{"compound": "W3ZrS6Te2", "space_group": "Imm2, No. 44", "system": "+1% uniaxial strain parallel to [001]", "method": "optB88-vdW", "DOS within ~0.4 eV of EF [states/eV per atom]": 0.408}
{"compound": "P9Se4S2", "space_group": "P-1", "system": "on the lattice of As9Se4S2", "method": "PBEsol", "DOS within ~0.4 eV of EF [states/eV per atom]": 0.335}
{"compound": "LiNbIrAl", "space_group": "P-42m", "system": "+0.8% biaxial strain in the (100) plane", "method": "HSEsol", "DOS within ~0.4 eV of EF [states/eV per atom]": 0.133, "strain energy [meV atom⁻¹]": 1.624, "average of the two in-plane principal stresses (tension taken as positive) [GPa]": 2.254}
{"compound": "SrAg2CuF8", "space_group": "I-4", "method": "r2SCAN", "DOS within ~0.4 eV of EF [states/eV per atom]": 0.309, "spin polarisation of the electronic states near the Fermi level [%]": 32.96, "highest spin moment of any atom [μB]": 0.682}